At the r2SCAN+rVV10 level, TiAgTlBr6 [P312, #149] shows a per-atom electron population of the occupied Tl(6s) states of 1.9, an occupied Tl 6s band centre relative to the VBM of -4.01 eV, a per-atom electron population of the occupied Tl(6p) states of 0.8, a per-atom electron population of the occupied Ag(4d) states of 9.9, an occupied Ag 4d band centre relative to the VBM of -2.31 eV and a per-atom electron population of the occupied Ti(3d) states of 2.5.
At the r²SCAN level, TaInSe2 [P-6m2, #187] shows an unscreened plasma frequency of 3.40 eV, a root mean square (RMS) electron velocity on the Fermi surface of 4.53 ×10⁵ m/s, a ρ_0 × λ of 20.8 ×10⁻¹⁶ Ω m², a lowest plasma frequency ω_p of 2.74 eV, a plasma frequency along the direction where it is highest of 3.69 eV and a ρ_0λ along the best axis of 17.6 ×10⁻¹⁶ Ω m².
According to HSE06, Cu2BiLa3O8 [P4mm, #99] has a computed minimum direct energy gap of 1.55 eV.
According to r2SCAN+rVV10, Tm3HoTl4S8 [R-3m, #166] has an energy spacing of the two uppermost valence bands of 0.85 eV.
At the r²SCAN level, YbNb(BO3)2 [R-3] shows a mean atoms-in-molecules (AIM) basin volume for Yb of 13.6 Å3, a mean atoms-in-molecules (AIM) basin volume for Nb of 11.2 Å3, a mean atoms-in-molecules (AIM) basin volume for B of 1.6 Å3 and a mean atoms-in-molecules (AIM) basin volume for O of 13.8 Å3.
According to r²SCAN, CuTi2Zr [P4/mmm, #123] has an enthalpy of formation of 0.00 eV atom⁻¹.
According to HSE06, TiCu2AgS4 [I-42m, #121] has a maximum absolute local magnetic moment on Cu (atomic-sphere integration) of 0.17 Bohr magnetons and a maximum absolute local magnetic moment on S (atomic-sphere integration) of 0.11 Bohr magnetons.
According to r²SCAN, TiCo4Ge6 [I-42m] has an average interband dielectric loss factor ε″ over the 800–2500 nm band of 21.
According to r²SCAN, InZnSc2 [P4/mmm, #123] has an orbital-resolved DOS at E_F for Sc 3d (eV⁻¹ per Sc atom) of 1.31, an orbital-resolved DOS at E_F for Zn 3d (eV⁻¹ per Zn atom) of 0.018, an orbital-resolved DOS at E_F for In 5s (eV⁻¹ per In atom) of 0.010 and an orbital-resolved DOS at E_F for In 5p (eV⁻¹ per In atom) of 0.17.
According to r2SCAN+U+rVV10, Tl2MnPdBr6 [C2/m] has an atomic volume of 28.3 Å³/atom.
At the r²SCAN level, Al2Au2CaSr [P-3m1, #164] shows a Sr-site V_zz of -4.07 ×10²¹ V/m², a (V_xx − V_yy)/V_zz at the Sr site of 0.00, an absolute value of eQV_zz/h at the strontium nucleus of 30.0 MHz, a position of the highest-frequency peak in the strontium NQR spectrum of 5.00 MHz, a Ca-site V_zz of 0.22 ×10²¹ V/m² and a (V_xx − V_yy)/V_zz at the Ca site of 0.00.
According to r²SCAN, the 237Np Mössbauer spectrum of FrNp2O6 [P-1] has a mean IS (vs. NpAl2) of -46 mm/s.
According to r²SCAN, Sr2Ni3AgAs4 [P-4m2] has a L* of 68, a color coordinate a* of 17, a b* (CIELAB color) of 16 and a metric chroma C*_ab of 23.
According to r2SCAN+rVV10, CaSe2 [C2/c, #15] has a mean atoms-in-molecules (AIM) basin volume for Ca of 14.0 Å3 and a mean atoms-in-molecules (AIM) basin volume for Se of 31.2 Å3.
According to r²SCAN, CaAg8Bi3 [P3m1] has a ħω_p (intraband, unscreened) of 3.17 eV, a lowest bare plasma energy over all polarisations of 2.63 eV, a lowest-energy plasmon of 10.18 eV, a negative of the ratio of the real to the imaginary part of the permittivity at 633 nm of 0.18, a fraction of incident sunlight absorbed by an opaque specimen of 37 % and a fraction of daylight transmitted by a 10-nm-thick film of 19 %.
According to r²SCAN, Ca2GeP2 [P2_1/c, #14] has an energy spacing of the two uppermost valence bands of 0.00 eV.